Simulation summary

Task: estimate the PBEsol ΔSCF on r2SCAN+rVV10 geometries result for a surface W atom (bonded to 10 W, and to Ti of the adsorbate; level with the adsorbate-free surface's top heavy atom) beside the adsorbed product of the step TiCl4 → TiCl3* + Cl* on bare W(110) (coverage 0.88 per nm²) (remark: its lab check passed, but had no case like this; the product may have lower forms).
Answer: binding energy of the W 4f7/2 photoemission line (zero at the Fermi level, calibrated using one measured line) 30.97 eV and ΔBE(W 4f7/2) vs. the substrate peak -0.42 eV